Crystal  Case  Theory  Remark  Result
non-crystalline In-Zn oxide of metal composition In:Zn = 1:2  Zn atom (bonded to 4 O; 2.79 Å from the defect) at interstitial H (charge +1; as a hydroxyl; nearest metals Zn at 2.5 Å, Zn at 2.6 Å, In at 2.6 Å, In at 2.6 Å and Zn at 2.8 Å)  DFT (r2SCAN)  not checked against measurements; a learned potential made the glass; without the cell's charged background, about 0.2 eV higher per unit of positive charge; with the core hole its sign may differ  initial-state Zn 1s core-level binding energy shift relative to the Zn average in the defect-free film 0.01 eV; initial-state Zn 1s core-level binding energy shift relative to the same atom in the defect-free structure 0.04 eV
two-atom system of uncharged Mn and Zn in free space  lowest-lying electronic state obtained  scalar-relativistic r2SCAN  -  highest occupied orbital eigenvalue εH at 0.6 Å -4.32 eV; highest occupied orbital eigenvalue εH at 0.7 Å -4.44 eV; highest occupied orbital eigenvalue εH at 0.8 Å -4.57 eV; highest occupied orbital eigenvalue εH at 0.9 Å -4.39 eV; highest occupied orbital eigenvalue εH at 1 Å -3.56 eV; highest occupied orbital eigenvalue εH at 1.1 Å -3.95 eV